According to r2SCAN+U, FePaV2O8 (No. 8) has a hole effective mass along the a axis of 2.7 mₑ and a hole effective mass along b of 3.1 mₑ.

According to r2SCAN, V2RhPd (P4/mmm) has a PDOS(E_F) of vanadium 3d orbitals per eV per atom of V of 1.10, a PDOS(E_F) of rhodium 4d orbitals per eV per atom of Rh of 0.42 and a PDOS(E_F) of palladium 4d orbitals per eV per atom of Pd of 0.21.

At the HSE06 level, NpBr3F (No. 46) shows a computed band gap E_g of 2.43 eV.

At the r2SCAN level, Mg3Ir2P2 (Cmcm) shows a formation enthalpy of -0.66 eV atom⁻¹.